## Pt4Cu [R-3m], (10-11) surface, 4.7 Å film
DFT-r2SCAN results
mean nearest-neighbor separation: 2.520 Å
geometric slab thickness excluding atomic radii: 2.918 Å
shortest interatomic contact: 2.488 Å

## Mg2Y2Cu [C2/c, monoclinic]
HISS results
D(E) averaged from about 0.4 eV below to about 0.4 eV above EF: 0.613 states/eV per atom

## InSbSnS [R3m, rhombohedral], (11-20) slab, 4.8 Å slab
DFT-HSE06 results
remark: doubtful: it includes the strain energy of another functional's geometry
specific surface energy: 0.26 J/m2

## 3R-silver indium oxide, Mn incorporated on the In sublattice, 1 of 7 replaced
DFT-r2SCAN results
a: 3.263 Å
lattice constant c: 18.90 Å
doped-site bond distance d_avg, averaged over the 6 nearest neighbours: 2.052 Å
ΔV/V (per-atom volumes): -2.308 %

## IrSn2 [Fm-3m], Sb substituting for Sn, 1 in 16
DFT-PBEsol results
energy of substitution: 0.05 eV

## B2 WMo, neutral Mo on the W site, supercell of 32 atoms, under molybdenum-rich conditions
r²SCAN-L results
remark: doubtful: it includes the strain energy of another functional's geometry
defect formation enthalpy ΔHf: 0.01 eV

## Ca2ZrPbO6 [R3, rhombohedral], Se incorporated on the O sublattice (site 1 of 2), 1 of 24 replaced
DFT-HSE06 results
a: 5.768 Å
lattice constant c: 14.73 Å
doped-site bond distance d_avg, averaged over the 4 nearest neighbours: 2.622 Å
ΔV/V (per-atom volumes): 3.628 %

## Ti7CuAl6 [P2/m], Mg substituting for Ti (site 2 of 4), 1 in 14
DFT-PBEsol results
energy of substitution: 0.91 eV

## SrGeTeO6 [P312, trigonal], (11-20) slab, 5.1 Å slab
MACE-MPA-0 (machine-learned potential) results
specific surface energy: 0.95 J/m2

## Au7Ag2In2 [C2/m], (110) surface, 12.4 Å film
HISS results
remark: doubtful: the cells may differ in a second way, such as a distortion that only some of them made, so their differences needn't come from the stated change
WF: 4.45 eV

## Ru2NiAg [Cmmm]
SG4 results
D(E) averaged from about 0.4 eV below to about 0.4 eV above EF: 1.446 states/eV per atom

## BaMgS2 [Pnma], (001) surface, 6.9 Å film
r²SCAN+rVV10 results
specific surface energy: 0.72 J/m2